DFT results

PBEsol on rescaled r²SCAN geometries run on Ta5N6 (P63/mcm), oxygen trapped by the nitrogen vacancy, oxygen with 5 Ta and 1 N in its coordination shell (remark: not checked against measurements; the real crystal is probably full of vacancies, unlike this ideal one) finished: binding energy of interstitial O to the vacancy (positive if they attract, without zero-point energy) = 4.74 eV, binding energy of interstitial O to the vacancy (positive if they attract, with zero-point energy from r2SCAN) = 4.77 eV
r²SCAN+rVV10 run on pristine GaAs (110) facet, surface Ga atom (bonded to 3 As, and to N of the adsorbate; 0.2 Å below the adsorbate-free surface's top heavy atom) beside intact adsorbed ZrCp(NMe2)3, coverage 0.74 × 10¹⁴ cm⁻² finished: shortest bond length Ga-As = 2.44 Å, longest bond length Ga-As = 2.51 Å, bond length Ga-N (to the adsorbate) = 2.02 Å
harmonic transition-state theory on r²SCAN+rVV10//rev-vdW-DF2 run on Al(CH3)3* → Al(CH3)2* + CH3* on I-precovered (5.2 nm⁻²) Al/Sc-terminated Al3Sc(111), in-plane cell area 1.16 nm² (remark: the same calculation in rev-vdW-DF2 missed its lab check on clean surfaces' barriers; the layer rearranges into a higher form than its reference, and a lower one may exist) finished: log10 of the forward rate constant in s⁻¹ (200 °C) = 4.9, log10 of the forward rate constant in s⁻¹ (300 °C) = 5.9, log10 of the forward rate constant in s⁻¹ (400 °C) = 6.7, log10 of the backward rate constant in s⁻¹ (300 °C, per site at unit coverages) = 5.3, log10 of the reaction probability per collision from the gas (300 °C, if the layer doesn't block it) = -6.2
HSE06 run on interstitial H near the interface of nitrided SiO2 on 4H-SiC(11-20), 1.4 Å into the amorphous SiO2 from interface 1, bonded to 1 N at charge +1, bonded to 1 Si at charge -1, Fermi level at the VBM of 4H-SiC, against H2 molecules (remark: one site in one model; the H stays a proton, with its electrons on the stack's own atoms; not checked against measurements) finished: formation energy (charge 0) = 2.11 eV
r²SCAN run on quartz (SiO2) (P3221), (V_O–F_O) defect complex, net spin moment: 1 μB for charge 0, 0 μB for charge -1, metastable defect configuration for charge -1 (remark: such barriers missed their lab check, and real ones can be far lower) finished: classical capture barrier from the configuration-coordinate curves (electron capture at charge 0) = 0.00 eV, Marcus capture barrier (electron capture at charge 0) = 0.00 eV
harmonic transition-state theory on optB88-vdW//rev-vdW-DF2 run on reaction Cu(iPr-amd)* → Cu(CH3CH(CH3)NC(CH3)NC(CH3)CH3)* + H* on Al/Cu-terminated θ-CuAl2(101), iPr-amd: N,N'-diisopropylacetamidinate (remark: the same calculation in rev-vdW-DF2 missed its lab check on barriers) finished: log10 of the forward rate constant in s⁻¹ (200 °C) = 0.0, log10 of the forward rate constant in s⁻¹ (300 °C) = 2.5, log10 of the forward rate constant in s⁻¹ (400 °C) = 4.2, log10 of the backward rate constant in s⁻¹ (300 °C, per site at unit coverages) = 5.0, log10 of the reaction probability per collision from the gas (300 °C) = 0.0
DD-r²SCAN run on wurtzite ZnO, point defect Ru_Zn, spin-polarized, total moment 1 μB at charge state +3 and 0 μB at charge state +2 (remark: from an extrapolated curve; such barriers missed their lab check, and real ones can be far lower) finished: classical capture barrier from the configuration-coordinate curves (electron capture at charge +3) = 0.92 eV
RPBE//rev-vdW-DF2 run on reaction MoO2Br2(g) + 2 (CH3)2NNH2(g) → MoN(s) + Br2(g) + 2 HCN(g) + 2 CO(g) + 7 H2(g) + 1/2 N2(g) (remark: this method missed its lab check, putting depositions too far uphill) finished: electronic reaction energy = 7.01 eV, reaction free energy with each gas at 1 bar (200 °C) = -0.69 eV, reaction free energy with each gas at 1 bar (300 °C) = -1.94 eV, reaction free energy with each gas at 1 bar (400 °C) = -3.20 eV
r²SCAN run on amorphous InGaO_x (In/Ga = 1/5), Ga atom (bonded to 4 O; 3.65 Å from the defect) at an O vacancy (charge 0; the missing O was bonded to 3 Ga; nearest metals Ga at 1.5 Å, Ga at 1.7 Å, Ga at 1.9 Å, Ga at 3.6 Å and Ga at 3.6 Å) (remark: such values missed their lab check; a learned potential made the glass) finished: quadrupole coupling C_Q of ⁷¹Ga = 18.3 MHz, field-gradient asymmetry η = 0.52
r²SCAN+rVV10//rev-vdW-DF2 run on surface reaction Si2H6(ads) → 2 SiH3(ads) on Ru(0001) with 1.9 preadsorbed acetylacetonate ligands per nm², 1.59 nm² cell, acac: acetylacetonate (remark: not checked against measurements; an adsorbate has partly split; it may split as it lands; a bond is so stretched that an adsorbate may be little more than its pieces) finished: reaction energy (each species adsorbed separately) = -0.23 eV
r²SCAN+rVV10 run on SnS-structured monolayer PbSnSeTe with Sn and Te uppermost and Pb and Se lowermost, zigzag-polarized form, at the polar phase's lattice (remark: not checked against measurements) finished: energy relative to the polar form = 1.50 meV per 4-atom cell
rev-vdW-DF2 run on adsorbed CH3C(O)2CHC(C)O on Rh(100) finished: net Bader charge on the adsorbate = -1.39 e, work function change on adsorption (one adsorbate per 1.16 nm²) = 0.09 eV, highest harmonic wavenumber of the adsorbate = 3039 cm-1
HSE06 run on c-Si, (Li_i–Au_Si) defect complex, charge 0, spin 1, about C3v symmetry, nucleus: Si with 4 Si at 2.35 to 2.36 Å, 3.84 Å from the atom with the most spin, mean of 6 alike (remark: the ground state is unsure; the isotropic part lacks core polarization) finished: isotropic ²⁹Si hyperfine coupling a = -5.20 MHz, axial ²⁹Si hyperfine coupling b (A∥ = a + 2b) = -1.79 MHz
r²SCAN run on silicon-containing Σ = 3 (111)[1-10] symmetrical tilt (coherent twin) boundary in face-centred cubic Al, substitutional solute on the Al site, 2.89 atoms nm⁻² (remark: the solute's site lies off the boundary plane) finished: shortest Si-Al distance = 2.80 Å, expansion normal to the boundary, relative to the clean one = -0.05 Å
LAK on r²SCAN geometries run on Y-substituted cubic SrTiO3 (Pm-3m) ([Y] = 1.0×10²¹ cm⁻³, 6.25% of Sr sites), neutral dopants in a periodic supercell, undoped r2SCAN lattice parameters, without SOC (remark: not checked against measurements; forms that distort the whole host were lower) finished: Fermi level above the conduction band edge (undoped host with as many electrons in jellium) = 0.149 eV
harmonic transition-state theory on RPBE//rev-vdW-DF2 run on SiH4* → SiH3* + H* on Si-terminated tetragonal WSi2(112) with 7.2 preadsorbed Si atoms/nm², in-plane cell area 1.24 nm² finished: log10 of the reaction probability per collision from the gas (300 °C) = -11.8